Calculated properties

AlAs with one Cd atom knocked off its site; PBEsol with the dimer method; barrier to recombination: 0.279 eV